the product adduct in the gas-phase ligand-exchange reaction of NbH3Cl2 with AlH3 to give NbH4Cl and AlH2Cl (singlet) was studied in PW6B95-D3(BJ)//ωB97X-D3(BJ) (remark: not checked against measurements), where its ΔH_298 with respect to the isolated reactants equals -143.8 kJ/mol.
the product adduct in the gas-phase ligand-exchange reaction of W(CH3)3Cl3 with Al(CH3)3 to give W(CH3)4Cl2 and Al(CH3)2Cl (singlet) was studied in PW6B95-D3(BJ)//ωB97X-D3(BJ) (remark: not checked against measurements), where its ΔH_298 with respect to the isolated reactants equals -136.4 kJ/mol.
an intermediate of the gas-phase ligand exchange Ta(CH3)2Cl3 + Al(CH3)3 → Ta(CH3)3Cl2 + Al(CH3)2Cl (singlet, with both the old and the new bonds) was studied in ωB97M-V//ωB97X-D3(BJ) (remark: not checked against measurements), where its ΔH_298 with respect to the isolated reactants equals -39.4 kJ/mol.
Within PW6B95-D3(BJ)//ωB97X-D3(BJ), an intermediate species in the vapor-phase reaction between IrCl(CO)3 and SiHCl3 that yields Ir(SiCl3)(CO)3 and HCl (singlet, whose only reacting bonds are the old Ir-Cl and the new Ir-Si) (remark: not checked against measurements) is found to have a ΔH_298 with respect to the isolated reactants of -61.5 kJ/mol.